First-principles data

crystal; symmetry; system; theory; remark; result
LiIrGa2; #139; Pd on the Ir site, biaxial ε∥ = +1.5% on (001), 12.5% Pd; PBEsol; -; density of states within about 0.4 eV of the Fermi energy 0.375 states/eV per atom
TaVN2; #187; (11-20) slab, film 8.6 angstroms in thickness; PBE; -; work function Φ 4.25 eV
Zn2GeO4; #122; (110) slab, film 5.0 angstroms in thickness; PBEsol; -; valence band maximum below the vacuum level 7.92 eV
InBAsBi; #160; (11-20) slab, film 6.2 angstroms in thickness; PBE; doubtful; density of states within about 0.2 eV of the Fermi energy 0.298 states/eV per atom